LaYS2 [R-3m] by HSE06 → formation energy per atom -2.3 eV/atom
Ca2GeSiN4 [I-4] by PET-OMAD-S+D3(BJ) (machine-learned potential) → formation energy per atom -1.2 eV/atom
OsSi2 [P4/mmm] by r2SCAN → formation energy per atom -0.2 eV/atom [measured: OsSi2 (Cmce): formation enthalpy = -114.7 kJ/mol]
Ag3Sn4 [R-3m] by WC → formation energy per atom 0.0 eV/atom